Computed values

## InGaPAs in P3m1, +1.6% biaxial strain in the (10-10) plane, other dimensions held
r2SCAN results
average nearest-neighbor distance: 2.497 Å
shortest P nearest-neighbour distance: 2.399 Å
maximum first-shell bond length around phosphorus: 2.602 Å

## La2PtTe in R-3m
HISS results
V/N: 31.3 Å3/atom